Relaxed structures from a DFT study of the reaction Sc(Me-amd)Cp2* → Sc(cyclo[CCHCHCHCH])(Me-amd)(Cp)* + H* on Al/Sc-terminated Al3Sc(111) precovered with 2.5 CH3CH(CH2)CH3 per nm²

They can include metastable forms and reference structures, such as a clean host or a free molecule. Learned potentials proposed many of the starting structures, and made any amorphous part.

A slab (Al84C20H45Sc28), relaxed in rev-vdW-DF2 with the first 56 atoms held:
177
Lattice="15.3199 0 0 -7.66 13.2674 0 0 0 30" pbc="T T F"
Sc 0 0 6
Al 7.66 0 6
Al 2.736 0.948 6
Al 10.396 0.948 6
Sc 5.471 1.895 6
Al 13.131 1.895 6
Al 0.547 2.843 6
Al 8.207 2.843 6
Al 3.283 3.791 6
Sc 10.943 3.791 6
Al -1.641 4.738 6
Al 6.019 4.738 6
Sc 1.094 5.686 6
Al 8.754 5.686 6
Al -3.83 6.634 6
Al 3.83 6.634 6
Al -1.094 7.581 6
Sc 6.566 7.581 6
Al 1.641 8.529 6
Al 9.301 8.529 6
Sc -3.283 9.477 6
Al 4.377 9.477 6
Al -0.547 10.424 6
Al 7.113 10.424 6
Al -5.471 11.372 6
Sc 2.189 11.372 6
Al -2.736 12.32 6
Al 4.924 12.32 6
Al 6.019 0.316 8.364
Al 13.678 0.316 8.364
Al 1.094 1.264 8.364
Sc 8.754 1.264 8.364
Al 3.83 2.211 8.364
Al 11.49 2.211 8.364
Sc -1.094 3.159 8.364
Al 6.566 3.159 8.364
Al 1.641 4.107 8.364
Al 9.301 4.107 8.364
Sc 4.377 5.054 8.364
Al 12.037 5.054 8.364
Al -0.547 6.002 8.364
Al 7.113 6.002 8.364
Al 2.189 6.95 8.364
Sc 9.848 6.95 8.364
Al -2.736 7.897 8.364
Al 4.924 7.897 8.364
Sc 0 8.845 8.364
Al 7.66 8.845 8.364
Al -4.924 9.793 8.364
Al 2.736 9.793 8.364
Al -2.189 10.74 8.364
Sc 5.471 10.74 8.364
Al 0.547 11.688 8.364
Al 8.207 11.688 8.364
Sc -4.377 12.636 8.364
Al 3.283 12.636 8.364
Sc 12.025 0.651 10.69
Al 7.123 1.586 10.733
Sc 2.213 2.518 10.694
Al 12.599 3.449 10.737
Sc 7.678 4.432 10.704
Al 0.581 7.255 10.748
Al -1.658 9.148 10.722
Al 6.028 9.164 10.732
Al -3.803 11.057 10.733
Al -6.011 12.96 10.747
Al 1.637 12.973 10.741
Al 4.352 0.582 10.784
Al -0.543 1.546 10.784
Al 9.805 2.495 10.773
Al 4.929 3.486 10.753
Al -0.027 4.355 10.811
Al 2.733 5.337 10.762
Al 10.406 5.38 10.756
Sc -2.147 6.293 10.755
Al 5.434 6.266 10.804
Al 8.2 7.261 10.765
Al -4.422 8.16 10.826
Sc 3.322 8.2 10.765
Al 1.056 10.051 10.816
Sc 8.759 10.108 10.826
Al 3.814 11.071 10.753
Sc -1.069 11.99 10.761
Al 6.514 11.96 10.837
Sc 5.458 1.913 13.049
Sc 10.931 3.783 13.04
Al -5.343 11.52 13.011
Al 7.67 0.173 13.076
Al 0.573 2.75 13.134
Al 6.033 4.679 13.142
Sc 1.012 5.643 13.119
Al 11.511 6.545 13.133
Sc 6.481 7.591 13.095
Al -1.081 7.752 13.075
Al 1.649 8.432 13.135
Sc -3.343 9.477 13.108
Al 4.391 9.648 13.109
Sc 2.085 11.39 13.098
Al 2.753 0.957 13.241
Al 13.131 1.927 13.193
Al 3.278 3.824 13.233
Al 8.747 5.744 13.219
Al 4.784 12.388 13.158
Sc 7.631 13.176 13.202
Al 10.352 0.976 13.261
Al 8.203 2.88 13.288
Al -1.677 4.702 13.347
Al 7.065 10.428 13.32
Al -2.725 12.326 13.261
Al 3.767 6.593 13.391
Al 9.249 8.522 13.41
Al -0.592 10.446 13.39
C -0.673 5.259 15.131
C 0.473 11.038 15.137
H 1.408 11.665 15.114
H -0.012 0.551 15.154
H 0.405 5.57 15.186
C 4.848 7.012 15.165
H 5.897 7.411 15.161
C -4.97 8.959 15.181
H -3.871 9.196 15.178
C 7.354 11.55 15.174
H -1.211 6.163 15.48
H 8.153 10.88 15.534
H 6.403 11.12 15.538
H -0.257 11.777 15.528
H 4.974 5.997 15.587
H -5.419 9.885 15.587
H -0.707 3.162 15.702
H 10.321 6.859 15.741
H 3.572 8.71 15.65
H 1.265 9.126 15.779
H -1.212 8.956 15.948
C 7.54 12.924 15.855
H 12.294 4.095 16.012
H 13.056 0.013 16.116
H 2.287 6.608 16.129
H 8.005 7.791 16.057
H -5.614 12.698 16.079
C -0.847 4.146 16.196
C 10.181 7.84 16.238
C 4.067 7.872 16.187
C 0.7 9.968 16.227
C 13.983 0.031 16.71
H 5.76 9.136 16.741
C -6.491 12.97 16.686
C -2.253 4.178 16.796
C 8.777 7.868 16.84
C -0.619 9.411 16.758
H 1.23 4.163 16.869
C 2.983 7.036 16.868
H -3.065 7.843 16.922
H 2.53 10.88 17.003
H 1.338 0.712 17.093
H 14.096 1.041 17.136
C 5.009 8.49 17.225
H -1.229 10.212 17.21
C 0.217 4.259 17.293
H -2.423 5.126 17.334
C -4.079 7.95 17.338
H 3.436 6.199 17.426
H 8.605 8.81 17.389
C 1.544 10.549 17.368
H 12.917 3.35 17.505
H 8.628 7.032 17.542
H -0.443 8.641 17.526
H -6.565 12.264 17.529
H 6.217 12.582 17.541
H 2.396 7.639 17.578
H 0.153 5.235 17.802
H 5.548 7.704 17.779
H -4.136 8.931 17.841
H 1.039 11.421 17.816
H 4.452 9.101 17.953
H 0.089 3.471 18.053
H 11.102 7.168 18.101
H 1.706 9.807 18.166
